Computed values

Compound	Symmetry	System	Method	Remark	Result
WMoSSe3	Pm	-	DSH	-	calculated bandgap 1.5 eV
(11-20)-oriented HgAlSCl surface	P3m1	9.1 Å thin film	HISS+SOC	-	ionization potential (IP) 5.8 eV
intermetallic Mo3Zn	Pm-3n	Al dopant on a Zn site, 1 in every 8 substituted	PBEsol	-	density of states within about 0.4 eV of the Fermi energy 0.669 states/eV per atom
ScF3	R-3c	neutral F vacancy, 32-atom cell	r2SCAN	-	net spin magnetisation per cell 1 μ_B; highest spin moment of any atom 0.210 μ_B
calcium nickel oxide CaNi4O8	R-3m	Fe dopant on a Ni site (site 1 of 2), 1 in every 8 substituted	HSE06	doubtful	calculated largest eigenvalue gap in the neighborhood of the Fermi level 0.704 eV
Hf4TiC5	-	(100) film, about 7 Å thick ({310} on the underlying cubic axes), with B for the outermost C	SOGGA	-	electron work function 3.9 eV
BaLaAs	Fmmm	-	r2SCAN	-	incompressibility 38 GPa
hafnium silicide Hf3Si2	P4/mbm	(101) slab, 8.0 Å thin film	HSE06	-	density of states within about 0.2 eV of the Fermi energy 0.535 states/eV per atom
potassium thorium oxide K4ThO4	C2/m	(010) slab, 7.5 Å thin film	PBEsol	-	E_vac − E_CBM 1.4 eV
zinc aluminum telluride ZnAl2Te4	P-42m	Ni dopant on an Al site, 1 in every 8 substituted	r2SCAN	-	lattice parameter along the a axis 5.934 Å; cell parameter along the c axis 6.066 Å; doped-site bond distance d_avg, averaged over the 4 nearest neighbours 2.534 Å; relative change in volume per atom -0.927 %
GeS2	P42/nmc	Cr dopant on a Ge site, 1 in every 8 substituted	r²SCAN+D3(BJ)	-	lattice parameter along the a axis 3.486 Å; cell parameter along the c axis 10.89 Å; doped-site bond distance d_avg, averaged over the 4 nearest neighbours 2.182 Å; relative change in volume per atom -0.467 %
(101)-oriented intermetallic BaSr4Ca surface	P4/mmm	13.3 Å thin film	rev-vdW-DF2	-	calculated bandgap 0.0 eV